First-principles data

When an In-on-Si substitution (In_{Si}) in C3Si (P3m1) (1 in 9) is calculated with DFT (LDA) (remark: doubtful: it includes the strain energy of another functional's geometry), the substitution energy E_sub is 5.73 eV.
We ran LAK on a Sb-on-Si substitution (Sb_{Si}) (site 3 of 4) in Sn3Si5Ge8 (Pmm2) (1 in 10) (remark: doubtful: it includes the strain energy of another functional's geometry) and found that its substitution energy E_sub is 0.67 eV.
When a Ga-on-Ge substitution (Ga_{Ge}) in Sc2Ge2Te5 (P-3m1) (1 in 8) is calculated with DFT-r2SCAN (remark: doubtful: it includes the strain energy of another functional's geometry), the substitution energy E_sub is -0.35 eV.
When a Se-on-Br substitution (Se_{Br}) in RbSn2AsBr2 (P-6m2) (1 in 8) is calculated with MACE-MPA-0 (machine-learned potential), the substitution energy E_sub is 0.81 eV.
We ran MACE-MPA-0 (machine-learned potential) on a Ga-on-Ge substitution (Ga_{Ge}) in Ge2SiN4 (I-42d) (1 in 8) and found that its substitution energy E_sub is -0.01 eV.
When Co substituting for Cu in PtCuAl4 (P4/mmm) (1 in 4) is calculated with SevenNet-l3i5 (machine-learned potential), the substitution energy E_sub is -0.74 eV.
When In substituting for Si (next to 4 Co) in CoNiSi4 (P4/nmm) (1 in 32) is calculated with DFT-PBEsol (remark: doubtful: it includes the strain energy of another functional's geometry), the substitution energy E_sub is 1.85 eV.
We ran DFT-PBEsol on Sb substituting for Si in chalcopyrite ZnSiAs2 (I-42d) (1 in 8) and found that its substitution energy E_sub is 1.44 eV.
When a Na-on-Ca substitution (Na_{Ca}) (next to 1 Ca, 12 Mg and 3 Sr) in SrCa3Mg8 (P3m1) (1 in 9) is calculated with DFT-PBE, the substitution energy E_sub is 0.55 eV.
We ran rev-vdW-DF2 on an I-on-Se substitution (I_{Se}) in W2S3Se (P3m1) (1 in 4) and found that its substitution energy E_sub is 1.85 eV.
We ran MACE-MPA-0 (machine-learned potential) on an O-on-N substitution (O_{N}) (site 3 of 16) in Si9Ge3N16 (P1) (1 in 16) and found that its substitution energy E_sub is -1.52 eV.
When a P-on-Si substitution (P_{Si}) (site 2 of 2) in 4H-SiC (1 in 16) is calculated with DFT-PBE, the substitution energy E_sub is 2.02 eV.
We ran MACE-MPA-0 (machine-learned potential) on Ta substituting for W in NbWSe2Te2 (P-6m2) (1 in 4) (remark: doubtful: it includes the strain energy of another functional's geometry) and found that its substitution energy E_sub is -0.43 eV.
We ran DFT-PBE on a Cd-on-In substitution (Cd_{In}) in Sc3InN4 (Pmmm) (1 in 4) and found that its substitution energy E_sub is 1.56 eV.
When Si substituting for N (next to 4 In, 1 Sc and 1 Y) in YScInN3 (I4mm) (1 in 15) is calculated with DFT-r2SCAN, the substitution energy E_sub is 4.35 eV.
When an As-on-Te substitution (As_{Te}) in TaTeF2 (P4/mmm) (1 in 8) is calculated with PET-OMat-S (machine-learned potential), the substitution energy E_sub is 0.40 eV.
We ran DFT-PBEsol on an Au-on-Pt substitution (Au_{Pt}) in Pt2Ga3 (P-3m1) (1 in 12) (remark: doubtful) and found that its substitution energy E_sub is 1.07 eV.
We ran SevenNet-l3i5 (machine-learned potential) on an Al-on-Ge substitution (Al_{Ge}) in α-cristobalite GeO2 (1 in 8) and found that its substitution energy E_sub is -1.46 eV.
We ran DFT-PBE on a C-on-Ge substitution (C_{Ge}) (site 2 of 2) in Ge3Si7 (Cm) (1 in 9) and found that its substitution energy E_sub is 1.22 eV.
When a Mg-on-Ag substitution (Mg_{Ag}) in CoAg (R-3m) (1 in 16) is calculated with DFT-PBEsol, the substitution energy E_sub is -0.90 eV.
When a Mn-on-Si substitution (Mn_{Si}) in Ge4Si (I-4m2) (1 in 6) is calculated with DFT-PBEsol, the substitution energy E_sub is 1.96 eV.
When a S-on-Se substitution (S_{Se}) (6-fold site) in Ge3Sc2Se3Te3 (P-1) (1 in 9) is calculated with DFT-PBE (remark: doubtful: it includes the strain energy of another functional's geometry), the substitution energy E_sub is 0.04 eV.
When a Sn-on-As substitution (Sn_{As}) (site 2 of 2) in TiP-type ZrAs (1 in 16) is calculated with DFT-r2SCAN (remark: doubtful: it includes the strain energy of another functional's geometry), the substitution energy E_sub is 1.85 eV.
We ran DFT-PBEsol on a Ta-on-Th substitution (Ta_{Th}) in ThCr2Si2 (I4/mmm) (1 in 5) and found that its substitution energy E_sub is 2.55 eV.
When a Ta-on-Hf substitution (Ta_{Hf}) in HfOs2 (P63/mmc) (1 in 12) is calculated with DFT-r2SCAN, the substitution energy E_sub is 0.99 eV.
We ran SevenNet-l3i5 (machine-learned potential) on a Sn-on-Sb substitution (Sn_{Sb}) in SrCuSb (P63/mmc) (1 in 8) and found that its substitution energy E_sub is 0.87 eV.
We ran PBE+D4 on an Ag-on-Hg substitution (Ag_{Hg}) (site 1 of 2) in HgZnS2 (P3m1) (1 in 8) (remark: doubtful: it includes the strain energy of another functional's geometry) and found that its substitution energy E_sub is 0.51 eV.
When a Sc-on-Ti substitution (Sc_{Ti}) in TiVC2 (P4/mmm) (1 in 8) is calculated with SevenNet-0 (machine-learned potential), the substitution energy E_sub is 1.47 eV.
We ran DFT-PBEsol on a Sb-on-S substitution (Sb_{S}) in cubic ZnS (1 in 16) and found that its substitution energy E_sub is 3.31 eV.
We ran PET-OMat-S (machine-learned potential) on Ag substituting for Cd in D019 MgCd3 (P63/mmc) (1 in 18) and found that its substitution energy E_sub is -0.18 eV.
We ran DFT (LDA) on a C-on-As substitution (C_{As}) (site 4 of 5) in Al2B3As5 (Cm) (1 in 15) and found that its substitution energy E_sub is 2.19 eV.
We ran revPBE on a Bi-on-Te substitution (Bi_{Te}) (site 2 of 3) in WMoSeTe3 (P-3m1) (1 in 18) (remark: doubtful: it includes the strain energy of another functional's geometry) and found that its substitution energy E_sub is 1.50 eV.